First-principles data

melt-quenched amorphous InGaZnO4 (quench rate 3 K/ps), O atom (bonded to 1 In and 2 Ga; 2.50 Å from the defect) at an O vacancy holding two H (charge 0; as two H on metals; the missing O was bonded to 1 In, 1 Ga and 1 Zn; nearest metals Zn at 2.1 Å, In at 2.1 Å, Zn at 2.7 Å, Ga at 3.0 Å and Ga at 3.1 Å)
functional: HSE06 on r2SCAN geometries
remark: such values missed their lab check; a learned potential made the glass
¹⁷O quadrupole coupling constant (C_Q): 5.72 MHz

CH2CO(a) → CH2C(a) + O(a) on the Ni(111) facet
functional: harmonic transition-state theory on r2SCAN+rVV10//rev-vdW-DF2
remark: the same calculation in rev-vdW-DF2 missed its lab check on barriers
log10 of the forward rate coefficient in s⁻¹ at 200 °C: 1.6
log10 of the forward rate coefficient in s⁻¹ at 300 °C: 3.6
log10 of the forward rate coefficient in s⁻¹ at 400 °C: 4.9
base-10 logarithm of the per-site reverse rate constant in s⁻¹ at 300 °C and unit coverages: -0.2
log₁₀ of the surface reaction probability per collision from the gas phase at 300 °C: -0.2

electron-impact ion-pair formation from gas-phase CF3CH2CH3 giving CH3CHCF3⁺ and H⁻, parent molecule: 1,1,1-trifluoropropane
functional: r2SCAN-D4//ωB97X-D3(BJ)
remark: not checked against measurements
thermodynamic energy threshold E_thr at 0 K: 12.36 eV

elementary step SiHCl* → SiCl* + H* at the Si/Ti-terminated (0001) surface of Ti5Si3
functional: r2SCAN+rVV10//rev-vdW-DF2
remark: not checked against measurements; run without spin, with rev-vdW-DF2's change with spin added; the program warned about an electronic state
reaction energy relative to isolated adsorbed species, without coadsorbate interactions: -0.53 eV

single Mo_ad on Si(111) with all top-layer Si atoms singly Cl-terminated
functional: transition-state theory on HSE06//r2SCAN+rVV10 with r2SCAN+rVV10's prefactor
remark: the same calculation in r2SCAN+rVV10 missed its lab check on barriers; it has partly or wholly broken a bond of the surface; assumes that the spin changes freely along the path
jump rate per path along the easiest diffusion direction at 25 °C: 54 s⁻¹
jump rate per path along the easiest diffusion direction at 100 °C: 9600 s⁻¹
jump rate per path along the easiest diffusion direction at 250 °C: 3.5e+06 s⁻¹
jump rate per path along the easiest diffusion direction at 400 °C: 9.4e+07 s⁻¹

half-reaction [Ge(OH)3(H2O)2]⁺(aq) + 2 e⁻ → [Ge(OH)3]⁻(aq) + 2 H2O
functional: ωB97M-V/C-PCM//B3LYP-D4 with no outer waters and a literature proton hydration energy
remark: the same calculation in ωB97M-V/SMD missed its lab check
standard reduction potential on the SHE scale: -0.06 V

Al7 In1 N8 (Cm), boron-for-nitrogen substitution, ordered-alloy cell, site 2a, Al coordination number 4, mean interatomic distance to these Al atoms 1.94 Å
functional: r2SCAN with HSE06 band edges
remark: the host's gap may be too narrow
(0/+1) level relative to the valence band maximum: 1.89 eV
(0/+1) level's depth below the conduction band minimum: 2.64 eV
(-1/0) level relative to the valence band maximum: 2.69 eV
(-1/0) level's depth below the conduction band minimum: 1.84 eV
(-2/-1) level relative to the valence band maximum: 3.54 eV
(-2/-1) level's depth below the conduction band minimum: 0.99 eV

amorphous indium gallium zinc oxide with an atomic ratio of In:Ga:Zn = 4:2:3, O atom (bonded to 3 In; 3.98 Å from the defect) at an O vacancy (charge +2; the missing O was bonded to 1 In, 1 Ga and 2 Zn; nearest metals Zn at 2.3 Å, Zn at 2.3 Å, Ga at 2.9 Å, Ga at 3.2 Å and In at 3.7 Å)
functional: DFT-r2SCAN
remark: not checked against measurements; a learned potential made the glass; includes a lasting rearrangement of the glass; without the cell's charged background, about 0.2 eV higher per unit of positive charge; with the core hole its sign may differ
O 1s binding energy shift in the initial-state approximation, relative to the O mean in the pristine film: 0.03 eV
initial-state oxygen 1s core-electron binding energy minus that of the same atom without the defect: 0.28 eV